DFT (LDA) gives hafnium titanate [I-4m2] ((110) in-plane biaxial strain of +0.5%) a V/N of 12.4 Å3/atom.
DFT-PBE predicts that NaScMn4As4 [C2/m] (+2% biaxial strain in the (010) plane) has a magnetization M of 0.77 μB/atom.
DFT-PBEsol predicts that beta-V2N [P-31m] (+1% uniaxial strain along [11-20]) has a lattice parameter a of 4.869 angstrom, a lattice constant c of 4.496 angstrom, a volumetric mass density of 6.216 g/cm^3, a mean nearest-neighbour distance of 1.978 angstrom, a minimum first-shell coordination distance d_min of N of 1.976 angstrom and a distance from nitrogen to the furthest atom in its first coordination sphere of 1.987 angstrom. Experimentally, unstrained V2N (P-31m) has a density of 5.99 g/cm³ (specific gravity). Experimentally, unstrained V2N (β, hexagonal, P-31m) has a = 4.91, c = 4.55 Å (beta phase, range VN0.37 to VN0.493).
DFT-PBE gives B1 hafnium(III) nitride a density of electronic states g(E) within roughly 0.2 eV on either side of the Fermi level of 0.314 states/eV per atom and a ⟨v_F⟩ of 10.59 10⁵ m/s.
EAM (force field) predicts that TaW2 [Fmmm] has a V/N of 16.4 Å3/atom.
DFT (r2SCAN) predicts that SrGeCrNbO6 [F-43m] (with the lattice vectors of SrSnCrNbO6) has a largest atomic spin magnetic moment of 2.759 μ_B.
rev-vdW-DF2 gives TaPtS4 [P2/m] an E_form of -0.77 eV atom⁻¹.
PET-OMat-S (machine-learned potential) gives GeSiCSn [P3m1] a V/N of 18.4 Å3/atom.
PET-OMat-S (machine-learned potential) gives KPd2O3 [R-3m] (+1% biaxial strain in the (0001) plane, other dimensions held) an energy relative to the unstrained structure of 1.827 meV atom⁻¹ and a mean in-plane stress (negative in compression) of 1.658 GPa.
PET-MAD-S 1.6 (machine-learned potential) gives a 2D form of niobium(IV) selenide (biaxial in-plane strain ε = -2.4%) (remark: without LO-TO splitting) a top zone-centre optical mode of 280 cm-1.
SevenNet-0 (machine-learned potential) predicts that Mn2PBr [R-3m] (remark: not the ground state) has a Voigt–Reuss–Hill shear modulus of 17.04 GPa, a modulus of elasticity (Hill average) of 46.86 GPa, a stiffness matrix element C11 of 109.5 GPa, a stiffness matrix element C12 of 52.92 GPa, a stiffness matrix element C13 of 32.81 GPa and a stiffness matrix element C33 of 106.8 GPa.
DFT-PBEsol gives Rb2MgZnF6 [P4/mmm] (under biaxial strain of +1.5% in the (001) plane, other dimensions fixed) a mean nearest-neighbour distance of 2.222 angstrom, a minimum first-shell coordination distance d_min of Rb of 2.902 angstrom and a distance from rubidium to the furthest atom in its first coordination sphere of 2.930 angstrom.
DFT-PBEsol gives Ce2NiSi3 [P-6m2] (remark: doubtful) a density of electronic states g(E) within roughly 0.2 eV on either side of the Fermi level of 1.033 states/eV per atom.
PET-OMat-S (machine-learned potential) predicts that TaGeSi [P3212] has a V/N of 15.6 Å3/atom.
WC predicts that rubidium cadmium tribromide [Pm-3m] has a harmonic average of the effective mass of holes over crystal directions of 0.474 m₀.
DFT-PBEsol gives Pu2C3-type diyttrium tricarbide a density of electronic states g(E) within roughly 0.4 eV on either side of the Fermi level of 0.358 states/eV per atom.